Simulation summary

α-Al2O3 in R-3c, C on O's site next to Hf on Al's site, charge -1, C1 symmetry, local vibrational mode: the 2nd highest of 2
functional: HSE06 at r2SCAN's lattice
remark: its lab check passed, but had no case like this
harmonic wavenumber: 932 cm-1